Simulation summary

Compound, Space group, System, Theory, ΔEf(q = 0) with the Fermi energy at the VBM [eV], ΔEf(q = -1) with the Fermi energy at the VBM [eV]
TiCu₂Te₃, C2/m, "vacant Cu site, 4i site at (0.29, 0, 0.57), under the growth conditions most favorable for the defect", r2SCAN with HSE06 band edges, 0.17, 0.18